formula & space group & theory & bulk modulus [GPa] & experimental value \\
\hline
Li2Al3TaO8 & R-3m & r2SCAN & 152 & - \\
Ba$_2$PtTiO$_6$ & Fm-3m & r2SCAN & 180 & - \\
Pt$_3$B$_{12}$S$_8$ & R-3m & r2SCAN & 120 & - \\
CuCoO$_2$ delafossite & - & r2SCAN & 206 & - \\
Si11N12 & I-43m & r2SCAN & 199 & - \\
lithium scandium tetrafluoride (LiScF$_4$) & I4$_1$/a & r2SCAN & 101 & - \\
BPSe$_2$S$_2$ & C2 & r2SCAN+rVV10 & 40 & - \\
scheelite hafnium germanate & - & r2SCAN & 238 & bulk modulus = 242 GPa \\